compound  symmetry  functional  remark  top zone-centre optical mode [1/cm]
hexagonal Pb3Ag2  P6_3/mmc  PET-OMAD-S (machine-learned potential)  without LO-TO splitting  144
orthorhombic Mn2BaN3  Cmcm  PET-OMat-S (machine-learned potential)  without LO-TO splitting  749